Task: estimate the r2SCAN+rVV10 result for the (101) surface of Sb2Te3 in Pnma.
Answer: surface energy 0.2 J/m2

Task: estimate the spin-polarised G0W0 from r2SCAN (with r2SCAN+U's spin-orbit coupling added) result for Ca2CrNbO6 in No. 14 (start: r²SCAN).
Answer: band gap by G0W0 from r2SCAN with spin-orbit coupling 2.99 eV, splitting of the conduction edge between the spins by G0W0 from r2SCAN with spin-orbit coupling 0.00 eV and margin from the conduction edge up to the lowest empty d level by G0W0 from r2SCAN with spin-orbit coupling 0.00 eV

Task: estimate the r2SCAN meta-GGA result for cubic NaMgH3.
Answer: magnetic moment 0.0 μB/atom

Q: What does r2SCAN+rVV10 give for Cd2Pb2As3P in C2?
A: The magnetic moment is 0.0 μB/atom.